First-principles data

1. trigonal Ba1 Ir6 Tb2 (#164): r²SCAN bulk modulus B0 177 GPa
2. triclinic N18 Ta35 W1 (#1): r²SCAN ρ 15.72 g/cm^3, formation energy with respect to competing phases 20 meV atom⁻¹, E_coh 7.91 eV per atom, DOS at EF 0.33 per eV per atom